Computed values

Rh-Ga compound Rh7Ga in Fm-3m, cubic, silicon-for-gallium substitution (Si_{Ga}), site fraction 1/4 by r²SCAN => energy of substitution -0.2 eV
Ga5As3Te3 in Pmm2, orthorhombic, cadmium-for-gallium substitution (Cd_{Ga}) (next to 3 As and 1 Te), site fraction 1/15 by r²SCAN => energy of substitution 0.4 eV
hafnium chromium aluminum carbide (HfCrAlC) in P-6m2, hexagonal, lead-for-aluminum substitution (Pb_{Al}) (next to 6 Al and 6 Cr), site fraction 1/8 by HSE06 => mean density of states in a window of roughly ±0.4 eV centred on E_F 0.230 states/eV per atom, spin polarization around the Fermi energy -5.62 %, net spin magnetisation per cell 17.33 Bohr magnetons, largest atomic spin magnetic moment 2.382 Bohr magnetons
Ga7AlN5P3 in Pm, monoclinic, neutral vacant nitrogen site (Va_{N}) (site 2 of 5), calculated in a cell of 32 atoms by HSE06 => theoretical energy gap between occupied and unoccupied states 0.000 eV
Ti-Pt compound Ti3Pt in Pm-3n, cubic, indium-for-titanium substitution (In_{Ti}), site fraction 1/24 by r2SCAN+SOC => energy of substitution 0.5 eV
strontium molybdenum oxide (Sr3MoO6) in R-3, rhombohedral, scandium-for-strontium substitution (Sc_{Sr}), site fraction 1/12 by PBEsol => energy of substitution -0.5 eV
ordered FeSi0.75Ge0.25 in Im-3m, cubic by PBEsol => E_form -0.4 eV/atom
ScAsTe in P4/nmm, tetragonal by PBEsol => bulk elastic modulus 80 GPa